First-principles data

## amorphous In-Ga-O with In:Ga = 1:2, O atom (bonded to 1 In and 2 Ga; 3.47 Å from the defect) at interstitial H (charge -1; as H on metal; nearest metals In at 1.8 Å, Ga at 1.9 Å, Ga at 3.2 Å, In at 3.3 Å and Ga at 3.7 Å)
r2SCAN results
remark: not checked against measurements; a learned potential made the glass; usually not the lowest form at this charge; without the cell's charged background, about 0.2 eV higher per unit of positive charge; with the core hole its sign may differ
initial-state chemical shift of the O 1s binding energy from its mean in the defect-free film: 0.42 eV
O 1s BE shift (initial state only, same atom, defective minus pristine): -0.07 eV

## baddeleyite-type HfO2, As interstitial (As_i)
r2SCAN with HSE06 band edges results
remark: a lower state may be missing; the host's gap may be too narrow
(+1/−1) transition level above the valence band: 4.11 eV
(+1/−1) transition level below the conduction band: 1.58 eV
(−1/−3) transition level above the valence band: 4.31 eV
(−1/−3) transition level below the conduction band: 1.37 eV